{"formula": "Sr2Zn3As2O2", "sg": "I4/mmm", "xc": "DFT (r2SCAN)", "theoretical least direct gap [eV]": 1.12}
{"formula": "CuSr₂GeSi₂", "sg": "Fmmm, No. 69", "xc": "r2SCAN+rVV10", "volume [Å³/atom]": 22.7}